Calculated properties

Formula & Space group & Functional & Share of the lattice thermal conductivity that is tunnelling between modes at 300 K by the Boltzmann equation in r2SCAN [%] & Ratio of the best direction's lattice thermal conductivity to the worst's at 300 K by the Boltzmann equation in r2SCAN & Lattice thermal conductivity in its worst direction at 300 K by the Boltzmann equation in r2SCAN [W/(m K)] & Mean width of the phonons, as a share of their frequency, at 300 K by the Boltzmann equation in r2SCAN [%] & Mean lattice thermal conductivity in r2SCAN at 300 K [W/(m K)] & experiment \\
\hline
BaIn2Sb4 (barium indium antimonide) & #62 & Boltzmann equation in r2SCAN & 13.70 & 3.03 & 0.44 & 2.05 & 0.813 & thermal conductivity = 1.7 W/(m K) (298 K, total, ingot sample, p-type) \\